Simulation summary

Within HSE06+rVV10 on r²SCAN+rVV10 geometries, an In adatom on substrate-free graphene with a 5/7-ring tilt grain boundary of misorientation 21.8° (remark: the same calculation in r2SCAN+rVV10 missed its lab check) is found to have a binding energy (at its deepest site, against the free atom, positive if bound) of 1.59 eV, an energy relative to the free atom (at the transition state for passing through) of 7.84 eV, an energy relative to an adatom on the pristine sheet (at its deepest site) of -0.65 eV and an energy relative to an adatom on the pristine sheet (at the transition state for passing through) of 8.78 eV.